ZnCd3Ge4N8 (No. 1) by vdW-DF-C09 (remark: doubtful: it includes the strain energy of another functional's geometry) => ΔE_mix vs. Pna21 ZnGeN2 and Pna21 CdGeN2 13.99 meV/atom